Computed values

gas-phase reaction Ir(cod)Cp → IrCp + cod, cod: 1,5-cyclooctadiene | a collision-limit estimate on PBE0-D3(BJ) with Lindemann falloff (remark: not checked against measurements; the products need a change of spin) | log10 of an upper bound on the rate constant in s⁻¹ (300 °C, in 100 Pa of N2) -24.8
gas-phase reaction RuF3 → RuF2 + F | a collision-limit estimate on r²SCAN-D4//PBE0-D3(BJ) with Lindemann falloff (remark: not checked against measurements; spin-orbit coupling is treated only roughly) | log10 of an upper bound on the rate constant in s⁻¹ (300 °C, in 100 Pa of N2) -18.0
the gas-phase reaction cyclo[C(CHCH3)CHCHCHCH] → cyclo[C(CHCH2)CHCHCHCH] + H | a collision-limit estimate on ωB97M(2)//PBE0-D3(BJ) with Lindemann falloff (remark: not checked against measurements) | log10 of an upper bound on the rate constant in s⁻¹ (300 °C, in 100 Pa of N2) -14.0
the gas-phase reaction CH2CCHC(CH2)OH → CH2C(OH)CHCCH + H | a collision-limit estimate on ωB97M(2)//PBE0-D3(BJ) with Lindemann falloff (remark: not checked against measurements) | log10 of an upper bound on the rate constant in s⁻¹ (300 °C, in 100 Pa of N2) -14.8
the gas-phase reaction Ir(acac)(CO)2 → Ir(CO)2 + acac, acac: acetylacetonate | a collision-limit estimate on ωB97M-V//PBE0-D3(BJ) with Lindemann falloff (remark: not checked against measurements; spin-orbit coupling is treated only roughly) | log10 of an upper bound on the rate constant in s⁻¹ (300 °C, in 100 Pa of N2) -17.4
gas-phase reaction SiCl2(CH3)2 → SiCl2(CH2)(CH3) + H | a collision-limit estimate on r²SCAN-D4//PBE0-D3(BJ) with Lindemann falloff (remark: not checked against measurements) | log10 of an upper bound on the rate constant in s⁻¹ (300 °C, in 100 Pa of N2) -19.5
gas-phase reaction CHCF → CHC + F | a collision-limit estimate on CCSD(T)//PBE0-D3(BJ) with Lindemann falloff (remark: not checked against measurements) | log10 of an upper bound on the rate constant in s⁻¹ (300 °C, in 100 Pa of N2) -34.8
the gas-phase reaction Sc(N(CH3)2)3 → Sc(N(CH3)2)2 + N(CH3)2 | a collision-limit estimate on r²SCAN-D4//PBE0-D3(BJ) with Lindemann falloff (remark: not checked against measurements) | log10 of an upper bound on the rate constant in s⁻¹ (300 °C, in 100 Pa of N2) -10.9
the gas-phase reaction Mo(C6H6)(CO)3 → Mo(C6H6)(CO)2 + CO | a collision-limit estimate on CCSD(T)//PBE0-D3(BJ) with Lindemann falloff (remark: not checked against measurements) | log10 of an upper bound on the rate constant in s⁻¹ (300 °C, in 100 Pa of N2) -0.7
gas-phase reaction SiF(CH3)3 → SiF(CH3)2 + CH3 | a collision-limit estimate on PBE0-D3(BJ) with Lindemann falloff (remark: not checked against measurements) | log10 of an upper bound on the rate constant in s⁻¹ (300 °C, in 100 Pa of N2) -16.0
gas-phase reaction CHICO → CHI + CO | a collision-limit estimate on ωB97M(2)//PBE0-D3(BJ) with Lindemann falloff (remark: not checked against measurements; a ground state's spin is unsure) | log10 of an upper bound on the rate constant in s⁻¹ (300 °C, in 100 Pa of N2) -11.7
gas-phase reaction Cu(dmap)2 → Cu(CH3N(CH3)CH2CHO)(dmap) + CH3, dmap: 1-dimethylamino-2-propoxide | a collision-limit estimate on PBE0-D3(BJ) with Lindemann falloff (remark: not checked against measurements; a species has a lower, rearranged form) | log10 of an upper bound on the rate constant in s⁻¹ (300 °C, in 100 Pa of N2) -6.2
gas-phase reaction WF3 → WF2 + F | a collision-limit estimate on r²SCAN-D4//PBE0-D3(BJ) with Lindemann falloff (remark: not checked against measurements; the program warned about an electronic state; spin-orbit coupling is treated only roughly; a ground state's spin is unsure) | log10 of an upper bound on the rate constant in s⁻¹ (300 °C, in 100 Pa of N2) -38.0
the gas-phase reaction Ru3(CO)12 → Ru3(CO)11 + CO | a collision-limit estimate on ωB97M(2)//PBE0-D3(BJ) with Lindemann falloff (remark: not checked against measurements; far from the other functionals) | log10 of an upper bound on the rate constant in s⁻¹ (300 °C, in 100 Pa of N2) 2.4
gas-phase reaction ZnI2 → ZnI + I | a collision-limit estimate on CCSD(T)//PBE0-D3(BJ) with Lindemann falloff (remark: not checked against measurements) | log10 of an upper bound on the rate constant in s⁻¹ (300 °C, in 100 Pa of N2) -17.4
gas-phase reaction (CH3)2NNH2 → CH3NNH2 + CH3 | a collision-limit estimate on ωB97M-V//PBE0-D3(BJ) with Lindemann falloff (remark: not checked against measurements) | log10 of an upper bound on the rate constant in s⁻¹ (300 °C, in 100 Pa of N2) -5.5